First-principles data

- ordered Ba$_{0.75}$Sr$_{0.25}$O$_{2}$ [Immm, #71]: SevenNet-l3i5+D3(BJ) (machine-learned potential) (remark: doubtful: the cell and its end members may not have kept one structure) excess enthalpy over a mechanical mixture of I4/mmm BaO$_{2}$ and I4/mmm SrO$_{2}$ 12.11 meV per atom